Formula  Space group  Case  lab value  Functional  Remark  Average electron effective mass [m_0]
Al7P4Sb3  R3, no. 146  under biaxial strain of -1% in the (11-20) plane  -  r²SCAN  doubtful  0.32
C6H6N4O2  P-1, no. 2  pressurized to 2 GPa  -  r2SCAN+D3(BJ)-ATM  doubtful  2.40
CH4P2O  P-42_1m, no. 113  pressurized to 3 GPa  -  r2SCAN+rVV10  -  1.01
Li3NbSeTe3  R3m, no. 160  -  -  GGA-PBEsol  -  1.32
Ca2HfO4  I4/mmm, no. 139  -  -  GGA-PBEsol  -  0.50
BaSrY2O5  P-1, no. 2  P-1-type order, 100% pairs of dissimilar atoms  -  TM  -  0.76
BeCdHgSe3  P3m1, no. 156  -  -  HSE  -  0.11
ScSiO  R-3m, no. 166  constrained to the YSiO lattice  -  mBJ  -  0.91
ScSb3Se4Te2  -  sheet, uniaxial strain of +3% in the sheet plane, transverse to the shortest primitive vector, no Poisson relaxation  -  r²SCAN  -  0.21
Sc2Bi4O9  C2/m, no. 12  -  -  EV93  -  1.38
Sr2CN2H2  P-3m1  -  -  GGA-PBEsol  -  0.82
Rb2NaFeBr6  Fm-3m, no. 225  -  -  mBEEF  not the ground state; doubtful  3.83
C14H12N2O4  P-1, no. 2  pressurized to 1.5 GPa  -  sX-LDA  doubtful: the cell's symmetry or starting geometry may have kept it from a lower structure  2.35
B3NP2  P3m1, no. 156  -  -  GGA-PBEsol  -  0.41
brannerite-type ZnV2O6  C2/m  +3% biaxial strain in the (010) plane, other dimensions held  -  GGA-PBEsol  -  1.79
wurtzite cadmium telluride  P6_3mc, no. 186  +1.6% (10-10) biaxial strain, out-of-plane dimension fixed  unstrained CdTe (F-43m): electron mass 0.093 m_e (conduction band edge)  GGA-PBEsol  -  0.05
In3GaAl3P7  R3m  +2% biaxial strain in the (0001) plane  -  r²SCAN  -  0.17
ordered In0.5Ga0.5P0.75As0.25  Pm, no. 6  under biaxial strain of +1.5% in the (001) plane  -  r2SCAN+rVV10  -  0.08
C2H8CdN2O4Te2  P21/c  at 8 GPa  -  HSE  doubtful  1.16
In3Al4As6Sb  Imm2, no. 44  constrained to the Ga3Al4As6Sb lattice  -  r²SCAN  -  0.19
SrBi2O6  P-31m, no. 162  pressurized to 5 GPa  -  GGA-PBEsol  -  0.36
Y6UO12  R-3, no. 148  -  -  HISS  doubtful  9.02
ordered InGa0.5Al0.5O3  Cm, no. 8  under biaxial strain of +0.5% in the (010) plane  -  mBJ  -  0.35
platinum pernitride  Pa-3, no. 205  +1.5% [001] uniaxial strain  -  mTASK  -  0.47